Task: estimate the PBEsol on HSE06 geometries result for C at an interstitial site in monoclinic zirconium(IV) oxide (P2$_{1}$/c, #14) (charge +1, spin 1/2, about C1 symmetry, nucleus: Zr with 7 O at 2.04 to 2.26 Å, 3.02 Å from the atom with the most spin) (remark: this charge is never the stable one; the isotropic part lacks core polarization).
Answer: axial hyperfine parameter b of ⁹¹Zr (defined by A∥ = a + 2b) -2.83 MHz

Task: estimate the r2SCAN on HSE06 geometries result for interstitial N in HfZrO4 (Pc) (polar orthorhombic phase, Hf and Zr in alternate (001) planes, charge 0, spin 1/2, about C1 symmetry, nucleus: Zr with 7 O at 2.02 to 2.25 Å and 1 N at 2.89 Å, 2.89 Å from the atom with the most spin) (remark: the isotropic part lacks core polarization; in a test radical the isotropic part was over 25% off the all-electron value).
Answer: axial hyperfine parameter b of ⁹¹Zr (defined by A∥ = a + 2b) -1.64 MHz